DFT results

Calculations on Sr3P2H4 [Pna21] with r2SCAN+rVV10 yield a calculated density of 3.13 g/cm^3, an energy relative to the most stable decomposition products of 40 meV atom⁻¹ and a cohesive energy (E_coh) of 3.27 eV/atom.
With DFT (r2SCAN), we obtain for Rh3Si [I4/mcm] a calculated density of 10.48 g/cm^3, an energy relative to the most stable decomposition products of 44 meV atom⁻¹, a cohesive energy (E_coh) of 5.75 eV/atom and a total density of states (TDOS) at EF of 0.80 per eV per atom.